We ran SevenNet-0 (machine-learned potential) on IrCu2Ti intermetallic (space group F-43m, #216) and found that its mean atomic volume is 13.6 Å3/atom.
When NaBa2Ta3O10 (sodium barium tantalum oxide) (space group P4/mmm, #123) is calculated with SevenNet-l3i5+D3(BJ) (machine-learned potential), the mean atomic volume is 15.4 Å3/atom.